Simulation summary

clean Cu(111) surface, reaction HfCp(NMe2)3 → C11H22HfN3* + H* (by C-H scission; HfCp(NMe2)3 = (cyclopentadienyl)tris(dimethylamido)hafnium) at a full inhibitor layer of ethanol (bound by EtOH → C2H5O* + ½ H2; 4.7 per nm²), less one molecule per cell,, 1.48 nm² cell, gas at 10 Pa / transition-state theory on r2SCAN+rVV10 (remark: not checked against measurements; the inhibitors move aside, over an unknown barrier; with estimated vibrations) / log10 of the forward prefactor in s⁻¹ at 250 °C, with the adsorbed state as the initial state: 12.7 / common logarithm of the forward reaction rate coefficient (per second, from the adsorbed state) at 250 °C: 2.2
amorphous SiO2 with 4.1 OH per nm², reaction O-H* + Ru(acac)2(CO)2 → O-Ru(acac)(CO)2* + Hacac (Ru(acac)2(CO)2 = bis(acetylacetonato)dicarbonylruthenium) at a full inhibitor layer of (dimethylamino)trimethylsilane (bound by SiMe3(NMe2) + H* → SiC3H9* + C2H7N; 2.8 per nm²), 1.45 nm² cell, gas at 10 Pa / transition-state theory on r2SCAN+rVV10 (remark: not checked against measurements; from a constrained structure, not a true saddle; one patch of a glass that a learned potential made; the slab has a lower form; with estimated vibrations) / log10 of the forward prefactor in s⁻¹ at 250 °C, with the adsorbed state as the initial state: 10.7 / common logarithm of the forward reaction rate coefficient (per second, from the adsorbed state) at 250 °C: -26.2
clean Ru(0001) surface, reaction MoOF4 → MoF4* + O*, 1.01 nm² cell, gas at 10 Pa / transition-state theory on r2SCAN+rVV10 (remark: this method missed its lab check on sticking probabilities; a lower path may exist; a structure isn't fully relaxed; an unconfirmed saddle; the adsorbed molecule has a nearly broken bond; with estimated vibrations) / log10 of the forward prefactor in s⁻¹ at 250 °C, with the adsorbed state as the initial state: 12.8 / common logarithm of the forward reaction rate coefficient (per second, from the adsorbed state) at 250 °C: 8.9
a-Si3N4 with an areal density of 4.3 per nm² for NH2 and 4.3 per nm² for NH, reaction [C2H3O2]* + Mo(NMe2)4 → NMe2* + [C2H3O2]Mo(NMe2)3 (Mo(NMe2)4 = tetrakis(dimethylamido)molybdenum) at a full inhibitor layer of acetic acid (bound by AcOH + NH2* → C2H3O2* + NH3; 4.3 per nm²), less one molecule per cell,, 1.16 nm² cell, gas at 10 Pa / transition-state theory on r2SCAN+rVV10 (remark: not checked against measurements; an unconfirmed saddle; its edge-sharing tetrahedra may be unusually reactive; one patch of a glass that a learned potential made; the slab has a lower form; with estimated vibrations) / log10 of the forward prefactor in s⁻¹ at 250 °C, with the adsorbed state as the initial state: 9.8 / common logarithm of the forward reaction rate coefficient (per second, from the adsorbed state) at 250 °C: -11.5
clean Mo(110) surface, reaction MoO2Cl2 → MoO2Cl* + Cl* at a full inhibitor layer of 1-hexyne (bound by BuCCH → C6H9* + ½ H2; 5.9 per nm²), less one molecule per cell,, 1.54 nm² cell, gas at 10 Pa / transition-state theory on r2SCAN+rVV10 (remark: not checked against measurements; from a constrained structure, not a true saddle; the rate leaves out the wait in a deeper state, so may be far too fast; the top may be a constrained point on the way into the layer; with estimated vibrations) / log10 of the forward prefactor in s⁻¹ at 400 °C, with the adsorbed state as the initial state: 12.2 / common logarithm of the forward reaction rate coefficient (per second, from the adsorbed state) at 400 °C: 7.7
amorphous Al2O3 with 7.2 OH/nm², reaction O-[C4H12NSi]* + MoCp2H2 → O-MoH(C5H5)2* + [C4H12NSi]H (MoCp2H2 = bis(cyclopentadienyl)dihydridomolybdenum) at a full inhibitor layer of bis(dimethylamino)dimethylsilane (bound by SiMe2(NMe2)2 + H* → SiC4H12N* + C2H7N; 1.8 per nm²), less one molecule per cell,, 1.11 nm² cell, gas at 10 Pa / transition-state theory on r2SCAN+rVV10 (remark: not checked against measurements; from a constrained structure, not a true saddle; one patch of a glass that a learned potential made; the slab has a lower form; with estimated vibrations) / log10 of the forward prefactor in s⁻¹ at 250 °C, with the adsorbed state as the initial state: 11.5 / common logarithm of the forward reaction rate coefficient (per second, from the adsorbed state) at 250 °C: -18.6
clean W(110) surface, reaction MoO2Cl2 → MoCl* + O* + O* + Cl* (in which further bonds part too), 1.13 nm² cell, gas at 10 Pa / transition-state theory on r2SCAN+rVV10 (remark: this method missed its lab check on sticking probabilities; a higher saddle may lie on the way; a lower path may exist; other bonds change too; the adsorbed molecule has a nearly broken bond; with estimated vibrations) / log10 of the forward prefactor in s⁻¹ at 250 °C, with the adsorbed state as the initial state: 12.9 / common logarithm of the forward reaction rate coefficient (per second, from the adsorbed state) at 250 °C: 11.1
amorphous HfO2 with 6.7 OH/nm², reaction WF6 → WF5* + F*, 1.19 nm² cell, gas at 10 Pa / transition-state theory on r2SCAN+rVV10 (remark: this method missed its lab check on sticking probabilities; a higher saddle may lie on the way; includes a rearrangement of the surface; one patch of a glass that a learned potential made; other bonds change too) / log10 of the forward prefactor in s⁻¹ at 250 °C, with the adsorbed state as the initial state: 12.6 / common logarithm of the forward reaction rate coefficient (per second, from the adsorbed state) at 250 °C: 5.6
clean TiN(100) surface, reaction [C2H6N]* + MoCp2H2 → H* + [C2H6N]MoH(C5H5)2 (MoCp2H2 = bis(cyclopentadienyl)dihydridomolybdenum) at a full inhibitor layer of bis(dimethylamino)dimethylsilane (bound by SiMe2(NMe2)2 → SiC4H12N* + C2H6N*; 1.1 per nm²), 1.78 nm² cell, gas at 10 Pa / transition-state theory on r2SCAN+rVV10 (remark: not checked against measurements; from a constrained structure, not a true saddle; its electronic state is in doubt; the true top may be higher; with estimated vibrations) / log10 of the forward prefactor in s⁻¹ at 250 °C, with the adsorbed state as the initial state: 12.3 / common logarithm of the forward reaction rate coefficient (per second, from the adsorbed state) at 250 °C: -14.2